First-principles data

With r2SCAN, we obtain for InCrBi$_{2}$O$_{6}$ (R3, #146) a maximum spin magnetic moment on a single atom of 2.570 Bohr magnetons.

Calculations on AlIn$_{3}$P$_{3}$As (Pmm2, #25) with HSE06 yield a calculated smallest direct gap of 1.575 eV.

Calculations on Rb2PtSe2 (Immm) with r2SCAN yield a longest Pt bond length in the first coordination shell of 2.498 Å.

With PBEsol+DMFT, we obtain for 1T-TiSe$_{2}$ (shear strain of +4.5% between the [1$\bar{1}$00] and [0001] directions) a long-time d-shell moment in the paramagnet (maximum over sites) of 0.000 Bohr magnetons, a maximum instantaneous local moment of a d shell of 1.471 Bohr magnetons and a quasiparticle mass enhancement of 1.096.

With PET-OMat-S (machine-learned potential), we obtain for GeSiS$_{2}$Se$_{2}$ (C2, #5) an atomic volume of 26.7 Å^3/atom.

With PBEsol, we obtain for Al$_{2}$GaAs$_{3}$ (C222, #21) an atomic volume of 22.8 Å^3/atom.

Calculations on GaAlSrGe$_{2}$ (I$\bar{4}$m2, #119) with r2SCAN (remark: doubtful: it relaxed to a cell whose proportions differ from the given one's by over 8%) yield an atomic volume of 22.4 Å^3/atom.

With MACE-MPA-0 (machine-learned potential), we obtain for In$_{2}$ZnS$_{2}$Se$_{2}$ (P1, #1) an atomic volume of 26.9 Å^3/atom.

With HSE06, we obtain for CdHf$_{5}$ (P4/mmm, #123) an elastic stiffness constant C$_{33}$ of 141.9 GPa, an elastic stiffness constant C$_{44}$ of 92.50 GPa, a Poisson's ratio ν$_{H}$ in the Hill approximation of 0.247, a longitudinal sound velocity v$_{l}$ (polycrystalline) of 3.865 km s⁻¹, a shear sound speed (polycrystalline) of 2.241 km s⁻¹ and an elastic Debye temperature θ$_{D}$ of 262.4 K.

With r2SCAN, we obtain for TlAsF$_{4}$ (C2, #5) (remark: doubtful) a hole effective mass (harmonic mean over directions) of 2.783 m0.

With PBEsol, we obtain for RbCsHOCl (P1, #1) (+0.75% equibiaxial strain in (001)) a softest optical mode frequency at q = 0 (negative if unstable) of 33.27 cm-1.

With r2SCAN, we obtain for FeNaS$_{3}$ (R$\bar{3}$, #148) a softest optical mode frequency at q = 0 (negative if unstable) of 77.24 cm-1.

Calculations on Pt$_{2}$PdFe (P4/mmm, #123) with N12 yield a magnetization M of 1.05 Bohr magnetons per atom.

Calculations on SrAu2Zn2 (Fmmm) with HSEsol yield a D(E) averaged from about 0.4 eV below to about 0.4 eV above E$_{F}$ of 0.361 states/eV per atom.

With PET-MAD-S 1.6 (machine-learned potential), we obtain for AlWTiC (P$\bar{3}$m1, #164) an elastic stiffness constant C$_{44}$ of 134.8 GPa, a Poisson's ratio ν$_{H}$ in the Hill approximation of 0.208, a longitudinal sound velocity v$_{l}$ (polycrystalline) of 6.091 km s⁻¹, a shear sound speed (polycrystalline) of 3.697 km s⁻¹ and an elastic Debye temperature θ$_{D}$ of 509.7 K.

Calculations on AgHg2ScSe4 (I-42m) with SevenNet-l3i5 (machine-learned potential) yield a softest optical mode frequency at q = 0 (negative if unstable) of 14.12 cm-1.

Calculations on TaHfInC (P-6m2) (on the lattice of TaNbInC) with MS0 yield a calculated energy band gap of 0.00 eV.

Calculations on SnPb$_{3}$S$_{2}$Se$_{2}$ (Cmmm, #65) with PET-MAD-S 1.6 (machine-learned potential) (remark: without LO-TO splitting) yield a highest phonon wavenumber at q = 0 (without LO–TO splitting) of 215 cm-1.

With PBEsol, we obtain for Ba$_{3}$GeS$_{2}$O$_{3}$ (R3m, #160) a hole effective mass (harmonic mean over directions) of 0.694 m0, an arithmetic mean of the Voigt and Reuss shear moduli of 19.67 GPa, an E$_{Hill}$ of 51.81 GPa, a highest Gamma-point phonon wavenumber of the calculated cell of 650.6 cm-1, a Poisson's ratio ν$_{H}$ in the Hill approximation of 0.317 and a longitudinal sound velocity v$_{l}$ (polycrystalline) of 3.955 km s⁻¹.

Calculations on W$_{2}$VNb$_{3}$ (P3m1, #156) with PBEsol yield a longitudinal sound velocity v$_{l}$ (polycrystalline) of 4.976 km s⁻¹, a shear sound speed (polycrystalline) of 2.096 km s⁻¹ and an elastic Debye temperature θ$_{D}$ of 279.7 K.

With PBEsol, we obtain for W3MoSi2C6 (P3m1) a formation energy per atom of 0.37 eV per atom.

With r2SCAN, we obtain for Ag$_{7}$Co (I4/mmm, #139) (remark: not the ground state; without LO-TO splitting) a highest phonon wavenumber at q = 0 (without LO–TO splitting) of 177 cm-1.

With SevenNet-l3i5 (machine-learned potential), we obtain for LiCsGeF$_{6}$ (P312, #149) a K$_{0}$ of 26 GPa.

Calculations on BaFe2C2 (I4/mmm) (+1.5% biaxial strain in the (001) plane) with r2SCAN yield a calculated energy band gap of 0.00 eV.